First-principles data

| Formula | Space group | Case | Functional | Result |
|---|---|---|---|---|
| rhombohedral Li<sub>3</sub>SrCrN<sub>3</sub> | R-3, No. 148 | - | r²SCAN | mean electron mass 5.80 electron masses |
| monoclinic Ba<sub>3</sub>Ir<sub>2</sub>Sn<sub>4</sub> | C2/m, No. 12 | 119Sn Mössbauer spectroscopy | r²SCAN | mean isomer shift against CaSnO3 or SnO2 1.97 mm/s |
| hexagonal Sc<sub>2</sub>O<sub>2</sub>S | P6<sub>3</sub>/mmc, No. 194 | - | r²SCAN | elastic constant (C11) 241 GPa; elastic constant (C12) 114 GPa; elastic constant (C13) 96.2 GPa; elastic constant (C33) 260 GPa; elastic constant (C44) 85.0 GPa |
| Ir5Sn6Bi | I4mm | - | r²SCAN | wavelength (dip in reflectance) 510 nm; reflectance (dip in reflectance) 46 % |
| tetragonal Ca<sub>3</sub>InGa<sub>2</sub> | P4/mmm, No. 123 | - | r²SCAN | electrons per atom (filled shells, In 5s) 1.5; band centre from the Fermi level (filled shells, In 5s) -5.28 eV; electrons per atom (filled shells, In 5p) 2.7; band centre from the Fermi level (filled shells, In 5p) -1.60 eV; electrons per atom (filled shells, Ga 4s) 1.6; band centre from the Fermi level (filled shells, Ga 4s) -5.87 eV |
| SrCd2Ga2 | I4/mmm | - | r²SCAN | elastic constant (C11) 103 GPa; elastic constant (C12) 13.6 GPa; elastic constant (C13) 36.3 GPa; elastic constant (C33) 96.6 GPa; elastic constant (C44) 36.1 GPa; elastic constant (C66) 25.0 GPa |
| Na2NiVF7 | Imma | - | r²SCAN+U shifted to the HSE06 gap | onset of direct absorption at 1 per μm 5.45 eV; calculated onset above band gap 1.81 eV; onset of direct absorption at 10 per μm 5.52 eV; direct absorption at 589 nm 0.00 per μm; efficiency of an ideal solar cell 0.5 μm thick by direct absorption 0.1 % |
| Zr2V4Al3N3 | C2/c | - | r²SCAN | elastic constant (C44) 127 GPa; elastic constant (C55) 127 GPa; elastic constant (C66) 131 GPa; elastic constant (C15) -6.1 GPa; elastic constant (C25) -10.2 GPa; elastic constant (C35) 3.3 GPa |